DFT results

FeMn3Ti4 (P4/mmm), +3% biaxial strain in the (100) plane, other dimensions held | r2SCAN | density of states within about 0.2 eV of the Fermi level: 1.043 states/eV per atom | mean in-plane stress, positive in tension: 12.23 GPa
Sr2Pt4AgBi3 (P-4m2) | LDA | density of states within about 0.2 eV of the Fermi level: 0.473 states/eV per atom
Ru3Ni2Cu (P4mm) | LAK | density of states within about 0.2 eV of the Fermi level: 1.167 states/eV per atom
Ir3Cr (Pm-3m), +0.75% uniaxial strain along [111] | WC | density of states within about 0.2 eV of the Fermi level: 0.733 states/eV per atom | mean Fermi velocity: 5.649 10⁵ m/s | spin polarisation near the Fermi level: 40.30 % | largest spin moment on one atom: 1.652 μB
Ti3GaC (Pm-3m), +1.5% biaxial strain in the (001) plane | HSEsol+SOC | density of states within about 0.2 eV of the Fermi level: 0.449 states/eV per atom | energy relative to the unstrained cell: 8.152 meV/atom | mean in-plane stress, positive in tension: 6.012 GPa
SnTe2 (P63mc) | rev-vdW-DF2 | density of states within about 0.2 eV of the Fermi level: 0.534 states/eV per atom
Zr2Ta3NbN2 (P4mm), +1.6% biaxial strain in the (001) plane | sX-LDA | density of states within about 0.2 eV of the Fermi level: 0.507 states/eV per atom
NbTa2ZrHfC5 (Imm2), -1.5% biaxial strain in the (001) plane | r2SCAN | density of states within about 0.2 eV of the Fermi level: 0.295 states/eV per atom | energy relative to the unstrained cell: 10.96 meV/atom | mean in-plane stress, positive in tension: -10.13 GPa
Pt4SiGe3 (R3m), on the lattice of Sn4SiGe3 | SCAN (remark: doubtful: a control may not isolate what it is meant to, or may not be quite as described) | density of states within about 0.2 eV of the Fermi level: 0.273 states/eV per atom
ZnCu2GeSe3Te (Cm) | r2SCAN | density of states within about 0.2 eV of the Fermi level: 0.034 states/eV per atom
AgPd8 (I4/mmm), +3.6% biaxial strain in the (001) plane | r2SCAN | density of states within about 0.2 eV of the Fermi level: 1.682 states/eV per atom | energy relative to the unstrained cell: 11.82 meV/atom | mean in-plane stress, positive in tension: 2.839 GPa
PtCo5Mn2 (P4mm) | r2SCAN | density of states within about 0.2 eV of the Fermi level: 0.656 states/eV per atom | spin polarisation near the Fermi level: -56.08 % | largest spin moment on one atom: 3.650 μB
rock-salt InAs (Fm-3m), on the lattice of InP | LDA | density of states within about 0.2 eV of the Fermi level: 0.507 states/eV per atom | mean Fermi velocity: 9.117 10⁵ m/s | shear modulus (Hill average): 42.24 GPa | Young's modulus (Hill average): 113.6 GPa | elastic constant C11: 259.0 GPa | elastic constant C12: 52.83 GPa; vs experiment: unstrained InAs (F-43m): shear modulus 28 GPa, Young's modulus 74 GPa
MgCa3Ge6 (Pm) | r2SCAN | density of states within about 0.2 eV of the Fermi level: 0.153 states/eV per atom
D022 Al3Nb | r2SCAN | density of states within about 0.2 eV of the Fermi level: 0.147 states/eV per atom
Al3Cu2Sc (P6/mmm), on the lattice of YCu2Al3 | HSE06 | density of states within about 0.2 eV of the Fermi level: 0.235 states/eV per atom
Ir2VAl (Fm-3m) | MVS | density of states within about 0.2 eV of the Fermi level: 1.043 states/eV per atom | mean Fermi velocity: 1.649 10⁵ m/s | spin polarisation near the Fermi level: 100 % | largest spin moment on one atom: 1.389 μB
Sc2AsTe (R-3m), +3% uniaxial strain along [11-20] | WC | density of states within about 0.2 eV of the Fermi level: 0.507 states/eV per atom | mean Fermi velocity: 4.327 10⁵ m/s
I (I4/mmm) | vdW-DF3-opt1 | density of states within about 0.2 eV of the Fermi level: 0.470 states/eV per atom
Zn2HgSeTe2 (C222) | r2SCAN-L | density of states within about 0.2 eV of the Fermi level: 0.023 states/eV per atom
WHfS3Se (R3m), on the lattice of TiWS3Se | HISS | density of states within about 0.2 eV of the Fermi level: 0.146 states/eV per atom
Sn2Ge (Fm-3m) | LDA | density of states within about 0.2 eV of the Fermi level: 0.400 states/eV per atom | mean Fermi velocity: 9.725 10⁵ m/s | elastic constant C11: 57.30 GPa | elastic constant C12: 50.90 GPa | elastic constant C44: -1.75 GPa
WCa2O4 (I4/mmm) | r2SCAN+rVV10 | density of states within about 0.2 eV of the Fermi level: 0.322 states/eV per atom
GaZn4Cu5 (P4/mmm), on the lattice of Cu5Zn4Sn | HSE06 | density of states within about 0.2 eV of the Fermi level: 0.212 states/eV per atom
VMo2Si2 (P4/mbm) | WC | density of states within about 0.2 eV of the Fermi level: 0.858 states/eV per atom
In2Ni2Au (I4mm) | PBEsol | density of states within about 0.2 eV of the Fermi level: 0.864 states/eV per atom
Mo2Nb2CN3 (P3m1), at 6 GPa | optB88-vdW | density of states within about 0.2 eV of the Fermi level: 0.424 states/eV per atom
Ta2SC (P63/mmc) | WC | density of states within about 0.2 eV of the Fermi level: 0.407 states/eV per atom
Mg3IrTa4 (Pmmm), on the lattice of Ta4IrZn3 | HSE06 | density of states within about 0.2 eV of the Fermi level: 0.383 states/eV per atom
MgInSb (R3m), -1.2% biaxial strain in the (0001) plane | r2SCAN | density of states within about 0.2 eV of the Fermi level: 0.307 states/eV per atom | energy relative to the unstrained cell: 1.542 meV/atom | mean in-plane stress, positive in tension: -0.748 GPa
GaCo3 (Pm-3m), +2% biaxial strain in the (001) plane | r2SCAN | density of states within about 0.2 eV of the Fermi level: 0.975 states/eV per atom | mean Fermi velocity: 3.037 10⁵ m/s | spin polarisation near the Fermi level: -63.51 % | largest spin moment on one atom: 1.863 μB
Ti5MnRh4 (P4/mmm) | HSE06 | density of states within about 0.2 eV of the Fermi level: 0.370 states/eV per atom